Simulation summary

Formula & Space group & System & Functional & Remark & Electron effective mass [m_e] \\
\hline
La2AlLuO6 & Pm & - & r²SCAN & - & 0.53 \\
Pb2OF5 & C2/m & - & LDA & - & 0.54 \\
Pb2NiWO6 & Fm-3m & - & PBEsol & doubtful & 0.69 \\
BaPbHf2O6 & P4/mmm & - & LDA & doubtful & 0.82 \\
InAlZnO4 & R3m & +1% isotropic strain within the (0001) plane & PBE & - & 0.24 \\
Y6ScInN8 & R-3m & - & PBE & - & 0.29 \\
Ge2Y2O5 & P-3m1 & - & LDA & - & 0.40 \\
Ba2CaWS6 & I4/m & -1% isotropic strain within the (001) plane & PBEsol & doubtful: the gap is so narrow that the bands may be inverted & 0.39 \\